When NiNb3(PO4)6 (P1) is calculated with r²SCAN+U, the mean atoms-in-molecules (AIM) charge on Ni is 1.67 e, the mean atoms-in-molecules (AIM) charge on Nb is 3.03 e, the mean atoms-in-molecules (AIM) charge on P is 3.91 e and the mean atoms-in-molecules (AIM) charge on O is -1.43 e.

When Ag14ZnSn (Amm2) is calculated with DFT (r2SCAN), the per-atom electron population of the occupied Ag(4d) states is 9.9, the occupied Ag 4d band centre relative to EF is -4.84 eV, the per-atom electron population of the occupied Zn(3d) states is 10, the occupied Zn 3d band centre relative to EF is -7.72 eV, the per-atom electron population of the occupied Sn(5s) states is 1.7 and the occupied Sn 5s band centre relative to EF is -7.66 eV.

When CaCrAl11 (C2/m) is calculated with DFT (r2SCAN), the electronic density of states at the Fermi level N(EF) is 0.37 per eV per atom.

When BiAlTaO6 (P312) is calculated with DFT (r2SCAN), the unscreened Drude plasma frequency ħω_p is 2.55 eV, the lowest unscreened intraband plasma energy over electric-field directions is 2.39 eV, the lowest plasmon energy is 1.02 eV, the interband absorption onset energy is 1.07 eV, the optical transparency window width ΔE above the plasmon is 0.05 eV and the percentage of solar radiation absorbed by an opaque slab is 77 %.

We ran r²SCAN+U on NaCaCeBr6 (P-31c) and found that its Js is 0.038 T.

When La2Pd3PtAl2 (P3m1) is calculated with DFT (r2SCAN), the optical absorption per unit volume of a small spherical particle in water between 400 and 700 nm is 22 μm²/μm³ and the optical absorption per unit volume of a small spherical particle in water between 700 and 1350 nm is 6.3 μm²/μm³.

When SrY2Te4 (P2/m) is calculated with r²SCAN+rVV10, the E_above_hull is 17 meV atom⁻¹, the E_coh per atom is 4.72 eV per atom, the crystallographic density Dx is 5.06 g/cm3 and the ΔHf (incl. SOC) is -1.763 eV per atom.

We ran DFT (r2SCAN) on V-phase Nb4Ni4Si7 and found that its per-atom electron population of the occupied Nb(4d) states is 4.5, its occupied Nb 4d band centre relative to EF is -2.89 eV, its per-atom electron population of the occupied Ni(3d) states is 8.9, its occupied Ni 3d band centre relative to EF is -3.15 eV, its per-atom electron population of the occupied Si(3p) states is 2.9 and its occupied Si 3p band centre relative to EF is -4.72 eV.